[r²SCAN+U] NiTa2O6 in P42/mnm, (001) surface, ending in half a plane of NiO2 over TaO2, from the bulk band edges: electron affinity = 3.2 eV
[DFT (r2SCAN)] Sr2CuO2(CO3) in I4/m, (001) surface, half a layer of O termination above half a layer of O4C4, half a layer of O and Sr, from the bulk band edges: electron affinity = 5.4 eV
[DFT (r2SCAN)] CsZn2HP2O8 (111) in Cmce, half a layer of Cs termination above 2 O, from the bulk band edges: electron affinity = 1.8 eV
[hybrid DFT (HSE06)] weberite-type Y3TaO7 (110) in C222_1, O termination above O, O and O, from the bulk band edges: electron affinity = 2.6 eV
[hybrid DFT (HSE06)] zinc-blende Ge0.5Si0.5 (111) in F-43m, Ge termination above Si, from the bulk band edges: electron affinity = 4.0 eV
[r²SCAN+rVV10] Mg3ZnTe4 in P-43m, (110) surface, ending in Mg2Te2 over MgZnTe2, from the bulk band edges: electron affinity = 3.5 eV
[r²SCAN+rVV10] Ag3VSe2S2 (110) in Cmm2, half a layer of Ag termination above Se, from the bulk band edges: electron affinity = 3.5 eV
[r²SCAN+rVV10] C5H16Cl2MgO9P2 in P-1, (1-10) surface, ending in H (out of H2O3) over 2 H (out of H3Cl), H (out of HO), C (out of CHP2O), H (out of H2O), C (out of CH), 2 H (out of H2O2), C (out of CH), H (out of 3 H), CO, 2 H (out of 3 H), H (out of CH), 2 O (out of H2O2), H (out of CH), HO (out of H2O), HP2O (out of CHP2O), HOCl (out of H4OCl), HO3 (out of H2O3) and CCl, from the bulk band edges: electron affinity = 1.3 eV
[hybrid DFT (HSE06)] ordered ZnTe0.75Se0.25 (110) in P-43m, Zn2Te2 termination above Zn2TeSe, from the bulk band edges: electron affinity = 3.7 eV
[r²SCAN+rVV10] Cd2GeSiAs4 in I-4, (110) surface, ending in As over CdGe, from the bulk band edges: electron affinity = 4.4 eV
[hybrid DFT (HSE06)] YTa3N6 in P21/m, (10-1) surface, ending in N over Ta, from the bulk band edges: electron affinity = 4.2 eV
[r²SCAN+rVV10] Sr3Te2S in P-3m1, (10-10) surface, ending in Sr (out of SrTe) over Te (out of SrTe) and SrS, from the bulk band edges: electron affinity = 0.9 eV
[DFT (r2SCAN)] Li4Ga3Si3O12Br (110) in P-43n, half a layer of Li2Br termination above O, from the bulk band edges: electron affinity = 3.3 eV
[hybrid DFT (HSE06)] BiSc3S6 (001) in P2_1/m, Sc termination above S, from the bulk band edges: electron affinity = 3.4 eV
[DFT (r2SCAN)] Bi12TiO20 in I23, (100) surface, ending in 2 O over 4 Bi, from the bulk band edges: electron affinity = 2.8 eV
[hybrid DFT (HSE06)] CaMgGe (101) in Pnma, CaGe termination above Ca, from the bulk band edges: electron affinity = 2.6 eV